Computed values

RPBE run on N at the Σ5 (001) twist grain boundary in fcc Rh, one solute per 0.72 nm² of boundary area (remark: only its sign in r2SCAN was checked against measurements) finished: effect of solute on work of separation, per solute atom, Rice-Wang (positive = cohesion-enhancing, negative = embrittling), ground-state solute site on either fracture surface = -1.45 eV
RPBE run on P at the [11̄0] Σ19 (116) symmetric tilt grain boundary in bcc Mo, one solute per 0.61 nm² of boundary area (remark: only its sign in r2SCAN was checked against measurements) finished: effect of solute on work of separation, per solute atom, Rice-Wang (positive = cohesion-enhancing, negative = embrittling), ground-state solute site on either fracture surface = -0.81 eV